Computed values

CsSn2Cl6 [Fm-3m] by r2SCAN+rVV10 => plasma frequency along a 2.83 eV, plasma frequency along b 2.83 eV, plasma frequency along c 2.83 eV, highest plasma frequency of any direction 2.83 eV